First-principles data

formula; symmetry; functional; remark; result
La3AlC3; P21/c; r²SCAN; -; formation energy -0.17 eV atom⁻¹
SrZnFe(PO4)2; P-1; HSE; the magnetic order is undecided; "largest atomic magnetic moment 3.43 Bohr magnetons; volume magnetization μ_0M 0.00 T; energetic preference for ferromagnetism over the lowest-lying alternative ordering -1 meV per magnetic atom"
F₆Li₂W; P4₂/mnm, No. 136; r2SCAN+U; -; formation energy -2.96 eV atom⁻¹
(101̄0) Al₃BC₃ surface; P6₃/mmc, No. 194; the study of adsorption in HSE06 (starting from r2SCAN's structures); -; HSE06 adsorption energy of H -0.03 eV
O₄TiV₂; Fd3̄m, No. 227; r2SCAN+rVV10; -; magnetic moment per atom 0.00 Bohr magnetons per atom
(0001) CsSe₂Y surface; R3̄m, No. 166; r2SCAN+rVV10; -; surface energy σ 0.52 J/m²
AlCo₂Sn₂; P3̄m1, No. 164; r²SCAN; -; volume per atom 15.8 Å^3/atom
GeTe₃Zr; R3̄, No. 148; r²SCAN; -; magnetic moment per atom 0.00 Bohr magnetons per atom
(100) As₄BeGe₂Zn surface; I4̄, No. 82; RPBE; -; adsorption energy of CO calculated with the RPBE functional -0.71 eV
Ca16Zr15MoO48; P-1; r2SCAN0; -; formation energy -3.58 eV atom⁻¹
(101̄7) BHf₄N₂ surface; R3̄m, No. 166; RPBE; on (10−17); dissociative adsorption barrier of gas-phase CO (RPBE) 0.00 eV
(110) eta-carbide-type Cu₃OTi₃ surface; -; r²SCAN; -; surface energy σ 1.96 J/m²
ZrBeB; P63/mmc; r²SCAN; -; formation energy -0.63 eV atom⁻¹
CuAu-ordered In₀.₅Ga₀.₅Sb; P4̄m2, No. 115; r2SCAN+rVV10; -; "equilibrium crystal shape (ECS) elongation 1.02; Wulff shape flatness 1; Wulff-averaged surface energy 0.61 J/m²; formation energy ΔE_f for a 5 nm crystallite -0.034 eV atom⁻¹; equilibrium crystal shape (ECS) sphericity Ψ 0.94"
Ag₂CdGeSe₂Te₂; C2, No. 5; HSE; -; calculated E_g 0.79 eV
(0001) 1T-MoS₂ surface; -; r2SCAN+rVV10; -; surface energy σ 0.22 J/m²